DFT results

Calculations on gaseous MeCN (name: acetonitrile) with binary-encounter-Bethe (BEB) theory on Hartree-Fock orbitals with an ωB97M-V threshold yield a maximum total electron-impact ionization cross section of 5.79 Å².
With binary-encounter-Bethe (BEB) theory on Hartree-Fock orbitals with an ωB97M-V threshold, we obtain for gaseous GeCl2(NH2) (name: amidodichlorogermanium) (remark: not checked against measurements) a maximum total electron-impact ionization cross section of 11.6 Å² and an electron energy E_max at peak ionization cross section of 70 eV.
Calculations on gaseous HfCl2(OH)2 (name: dichlorodihydroxohafnium) with binary-encounter-Bethe (BEB) theory on Hartree-Fock orbitals with an ωB97M-V threshold (remark: not checked against measurements; Hartree-Fock's electronic state may differ from DFT's) yield a maximum total electron-impact ionization cross section of 13.0 Å² and an electron energy E_max at peak ionization cross section of 79 eV.
Calculations on gaseous Ni(CO)3(NMe3) (name: tricarbonyl(trimethylamine)nickel) with binary-encounter-Bethe (BEB) theory on Hartree-Fock orbitals with an ωB97M-V threshold (remark: not checked against measurements; its ionization threshold is unsure; Hartree-Fock's electronic state may differ from DFT's) yield a maximum total electron-impact ionization cross section of 20.6 Å² and an electron energy E_max at peak ionization cross section of 96 eV.
With binary-encounter-Bethe (BEB) theory on Hartree-Fock orbitals with an ωB97M-V threshold, we obtain for gaseous Zr(vinyl)Cl3 (name: trichloro(vinyl)zirconium) (remark: not checked against measurements; Hartree-Fock's electronic state may differ from DFT's) a maximum total electron-impact ionization cross section of 17.2 Å² and an electron energy E_max at peak ionization cross section of 73 eV.
Calculations on gaseous In(acac) (name: (acetylacetonato)indium) with binary-encounter-Bethe (BEB) theory on Hartree-Fock orbitals with an ωB97M-V threshold (remark: not checked against measurements) yield a maximum total electron-impact ionization cross section of 17.6 Å² and an electron energy E_max at peak ionization cross section of 82 eV.
With binary-encounter-Bethe (BEB) theory on Hartree-Fock orbitals with an ωB97M-V threshold, we obtain for gaseous B(OH2) (name: aquaboron) (remark: not checked against measurements) a maximum total electron-impact ionization cross section of 5.39 Å² and an electron energy E_max at peak ionization cross section of 62 eV.
Calculations on gaseous BF2(OH2) (name: aquadifluoroboron) with binary-encounter-Bethe (BEB) theory on Hartree-Fock orbitals with an ωB97M-V threshold (remark: not checked against measurements) yield a maximum total electron-impact ionization cross section of 5.83 Å² and an electron energy E_max at peak ionization cross section of 104 eV.